First-principles data

When Ru(cyclo[C(CH₂CH₂)CHCHCHCHCH]) on Ru(101̄5) with an O areal density of 13.3 nm⁻² (1.35 nm² cell) is calculated with r2SCAN+rVV10//rev-vdW-DF2 (remark: the same calculation in rev-vdW-DF2 missed its lab check on clean surfaces; the layer rearranges into a higher form than its reference, and a lower one may exist; the search may have missed a lower arrangement of the layer), the formation energy E_f with respect to solid ruthenium and gaseous CH₄ and H₂ is 8.56 eV and the change in E_ads with respect to the pristine surface (positive = less strongly bound) is 2.60 eV.

When adsorbed C₂H₅ on Al-terminated Al₃Ti(110) carrying 10.7 pre-adsorbed C per nm² (1.4 nm² cell) is calculated with rev-vdW-DF2 (remark: this method missed its lab check on clean surfaces; the surface itself rearranges; the layer rearranges into a lower form than its reference; the layer has a lower arrangement that the search missed; may include a further rebuilding of the surface), the reaction energy of formation from gaseous CH₄ and gaseous H₂ is 0.19 eV and the change in E_ads with respect to the pristine surface (positive = less strongly bound) is -1.00 eV.

We ran HISS on oxygen interstitial close to the amorphous HfO₂/amorphous Al₂O₃ interface (0.3 Å into the amorphous Al2O3 from interface 2, bonded to 2 Al + 1 Hf at charge 0, bonded to 2 Al + 1 Hf at charge -2, Fermi level at the VBM of amorphous HfO2, against O2 molecules) (remark: one site in one model; not checked against measurements) and found that its defect formation energy in charge state 0 is 0.28 eV and its defect formation energy in charge state -1 is 3.48 eV.

We ran HISS on interstitial O near the interface of SiO2 on GaN(1-100) (5.4 Å into the GaN from interface 1, bonded to 4 Ga at charge +2, bonded to 1 Ga + 1 N at charge 0, Fermi level at the VBM of GaN, against O2 molecules) (remark: one site in one model; not checked against measurements) and found that its defect formation energy in charge state 0 is 1.51 eV.